* Na₂CoAlO₄ in C2/m: PET-MAD-S 1.6 (machine-learned potential) bulk elastic modulus 140 GPa